Calculated properties

ωB97M-V//ωB97X-D3(BJ) predicts that gaseous SnH2(PMe3) (name: dihydrido(trimethylphosphine)tin) has a tin 5p content of the orbital containing the added electron in the fragmented negative ion of 99 % and a spatial extent (rms radius) of the excess-electron orbital in the fragmented anion of 2.2 Å.
ωB97M-V//ωB97X-D3(BJ) predicts that gaseous SnH2(NHMe2) (name: (dimethylamine)dihydridotin) has a tin 5p content of the orbital containing the added electron in the fragmented negative ion of 100 % and a spatial extent (rms radius) of the excess-electron orbital in the fragmented anion of 2.1 Å.